Simulation summary

We ran r2SCAN+rVV10 on the reaction S-S + HF → S-F + H-S of one molecule with one S-S bond in non-crystalline GeS₂ (at one 2.02 Å bond picked for a low product and as typical, with the attacked S bonded to 1 S and 1 Ge, and the leaving S to 1 S and 1 Ge at an angle of 105° to the bond, in the product) (remark: a learned potential made the glass) and found that its Bader effective charge of the S being attacked is 0.19 e, its Bader effective charge of the departing S atom is -0.26 e, its Bader charge q of the F from the incoming molecule is -0.65 e and its q_Bader(transferred H) is 0.02 e.